First-principles data

Q: What does r2SCAN give for an O atom (bonded to 2 In, 1 Ga and 1 Zn; 2.57 Å from the defect) at an O vacancy holding two H (charge +2; as one H on metal and a hydroxyl; the missing O was bonded to 3 In and 1 Zn; nearest metals Zn at 1.7 Å, In at 2.2 Å, In at 2.3 Å, In at 2.5 Å and Zn at 3.0 Å) in amorphous InGaZnO4 (remark: not checked against measurements; a learned potential made the glass; without the cell's charged background, about 0.2 eV higher per unit of positive charge; with the core hole its sign may differ)?
A: The initial-state ΔBE(O 1s) vs. the O mean in the defect-free film is 0.50 eV and the change in the atom's initial-state O 1s binding energy on introducing the defect is 0.58 eV.

Q: What does r2SCAN-D4/SMD//B3LYP-D4 give for the aqueous cleavage of the Si-O bond of SiH2(OSiH3)-OSiH3 (a cluster model of hydrogen silsesquioxane) by water (helped by H3PO4) (associative attack at 1 molar etchant, with 3 more water molecules included explicitly) (remark: this method missed its lab check; the change with temperature is unreliable)?
A: The log10 k (Eyring, per bond, k in s⁻¹, 80 °C, 1 M etchant) is 1.3 and the log10 k (Eyring, per bond, k in s⁻¹, 160 °C, 1 M etchant) is 1.5.

Q: What does transition-state theory on r2SCAN+rVV10 give for the reaction CH3* + H* → CH4(g) (recombinative desorption) at the two atoms of one dimer (Si-CH3 and Si-H) on otherwise H-terminated Si(001)-(2×1) (periodic surface cell, 2.36 nm²) (remark: this method missed its lab check on barriers)?
A: The log10 k (k in s⁻¹) at 400 °C is -7.9, the log10 k (k in s⁻¹) at 600 °C is -3.0, the log10 k (k in s⁻¹) at 800 °C is 0.1 and the log10 k (k in s⁻¹) at 1000 °C is 2.3.

Task: estimate the PBEsol (partly with r2SCAN force constants) + T-matrix and Boltzmann transport result for Cl at the N position (Cl_N) in c-boron nitride (+2 charge state, 1 × 10²⁰ defects per cm³, at 300 K within the relaxation time approximation, excluding scattering by free carriers) (remark: the same calculation in r2SCAN missed its lab check on dopants that give free carriers; the defect's scattering is probably a little low; from a small supercell, whose images affect the defect strongly).
Answer: phonon frequency f_50 at 50% of the accumulated κph 6.9 THz and phonon mean free path at 50% cumulative thermal conductivity 470 nm

Q: What does r2SCAN give for B on Si's site next to O on N's site in beta-Si3N4 [P63/m] (charge 0, Cs symmetry, local vibrational mode: the only one, mainly a stretch of N-B) (remark: may lie within the host's longitudinal optical band)?
A: The harmonic vibrational frequency shift on substituting ¹⁰B for the defect's ¹¹B is 27.8 1/cm and the harmonic ¹⁴N → ¹⁵N isotope shift for an N atom 1.47 Å from the defect B atom is -8.6 1/cm.

Q: What does rev-vdW-DF2 give for O transfer from adsorbed cyclo[CH(O)CH2CH2CHCHCH] to the Ru(10-11) surface to form adsorbed chd (chd: 1,3-cyclohexadiene)?
A: The oxygen-carbon distance in the activated complex (bond being broken) is 2.00 Å, the imaginary frequency of the transition state (magnitude, rigid slab) is 376 1/cm, the Bader charge on the adsorbate in the transition state (net) is -0.85 e and the ZPVE correction to the forward barrier height is -0.07 eV.

Q: What does r2SCAN give for Sb at the Ge position (Sb_Ge) in quartz-type germanium dioxide?
A: The shortest Sb–O bond length, q = -1 is 1.96 Å and the Δr(Sb) from the lattice site, q = -1 is 0.51 Å.

Q: What does ωB97M-V/SMD//B3LYP-D4 give for the second transition state of In-As bond breaking during aqueous etching of InAs with HBr (modeled by the InCl2(H2O)-AsH2 cluster) (3 further explicit waters, etchant at 1 mol/L, its parts already together, a path on which the metal first binds the new group; at this point: H transfer)?
A: The Wiberg index of the scissile In–As bond to the leaving group is 0.77, the partial charge on the central In from IAO population analysis is 0.95 e and the IAO partial charge of the leaving arsenic atom is 0.17 e.